Calculated properties

With r2SCAN meta-GGA, we obtain for RhSi₃Y₂ [P6/mmm] a plasma frequency of 3.54 eV, a r.m.s. Fermi speed of 4.75 ×10⁵ m/s, a resistivity–mean free path product (ρλ) of 20.9 ×10⁻¹⁶ Ω m², a minimum plasma frequency of 3.32 eV, a Drude plasma energy (maximum over directions) of 3.94 eV and a ρ × λ (best axis) of 15.5 ×10⁻¹⁶ Ω m².
Calculations on CaLaZn3 [Cmcm] with r2SCAN meta-GGA yield a mean atomic volume of 24 A^3/atom.
Calculations on Cu₅Mo [P4/mmm] with r2SCAN meta-GGA yield an average net Bader charge per Mo atom of 0.30 e and an average net Bader charge per Cu atom of -0.06 e.
With r2SCAN meta-GGA, we obtain for HfZr2Pd2 [P4/mbm] (remark: elastically unstable) a density ρ of 9.71 g/cm³.
With r2SCAN meta-GGA, we obtain for O₆OsSr₃ [P-1] an elastic constant C11 of 171 GPa, an elastic constant C12 of 90.9 GPa, an elastic constant C13 of 84.3 GPa, an elastic constant C22 of 121 GPa, an elastic constant C23 of 101 GPa and an elastic constant C33 of 166 GPa.
With r2SCAN meta-GGA, we obtain for Ag₇Mg₂Sb₂Zn [Cmmm] a plasma frequency of 4.69 eV, a r.m.s. Fermi speed of 7.27 ×10⁵ m/s, a resistivity–mean free path product (ρλ) of 17.6 ×10⁻¹⁶ Ω m², a minimum plasma frequency of 4.46 eV, a Drude plasma energy (maximum over directions) of 4.94 eV and a ρ × λ (best axis) of 15.4 ×10⁻¹⁶ Ω m².
Calculations on Br₃HgU [R-3] with r2SCAN+rVV10 yield an electron DOS effective mass of 11 m_e, an effective DOS Nc (T = 300 K) of 8.7e+20 cm⁻³, an energy offset of the next same-spin conduction band of 0.00 eV, a separation between Ec↑ and Ec↓ of 0.60 eV, a hole mass of 31 m_e and a m*_DOS,h of 21 m_e.
Calculations on FGaS [Pmn2₁] with r2SCAN+rVV10 yield a mean atomic volume of 19 A^3/atom.
With r2SCAN+rVV10, we obtain for Br₃Cl₄Cs₃Pb₂ [Immm] a computed min. direct gap of 2.44 eV and a computed band-gap energy (incl. SOC) of 1.53 eV.
With r2SCAN meta-GGA, we obtain for Pd2CuAgAu4 [P4/mmm] a mean atomic volume of 16 A^3/atom.
With r2SCAN+rVV10 shifted to the HSE06 gap, we obtain for SnSr₃Te₄ [P4/mmm] a real part of the refractive index at 589 nm with the electric field perpendicular to c of 2.14 and an index of refraction along c at a wavelength of 589 nm of 3.10.
Calculations on Ce₂Cl₁₂Cs₅ [C2/m] with r2SCAN+U yield a cesium 5p occupation number per atom of 6.0, an occupied Cs 5p band centre relative to EF of -7.20 eV, a cerium 5d occupation number per atom of 1.8, a cerium 4f occupation number per atom of 1.0, an occupied Ce 4f band centre relative to EF of -0.78 eV and a chlorine 3p occupation number per atom of 5.5.
Calculations on C₇H₉NO₄S [P-1] with HSE06 hybrid DFT yield a computed min. direct gap of 4.74 eV and a computed band-gap energy (incl. SOC) of 4.68 eV.
Calculations on NbO₅V [P4/nmm] with r2SCAN meta-GGA yield a r2SCAN gap without SOC of 2.10 eV.
Calculations on Ca₂CuF₂O₂ [I4/mmm] with r2SCAN meta-GGA yield a shortest Cu–O bond length of 1.92 angstrom and a shortest Ca–F bond length of 2.35 angstrom.
With r2SCAN meta-GGA, we obtain for Gd3YO6 [R-3] an elastic constant C15 of 5.2 GPa.